Computed values

We ran r²SCAN+rVV10 on the etch step *ZnF + HF(g) → *ZnF-F + H (on 1 O), where F is shared with Zn and Zn (HF splitting its H-F bond) on fluorinated wurtzite ZnO(101̄0) slab with 11.9 F per nm² of surface (Zn site with starting neighbours O 1.88 Å, O 1.93 Å, O 1.99 Å, F 2.05 Å, cell area 1.34 nm²) (remark: the saddle covers only a later part of the step; the surface is metastable, as it has a lower form; charges from the smooth valence density) and found that its Bader charge on the reacting Zn in the TS is 1.34 e, its Bader charge on the reacting O in the TS is -1.29 e, its Bader charge on the reacting F in the TS is -0.78 e and its Bader charge on the reacting H in the TS is 0.69 e.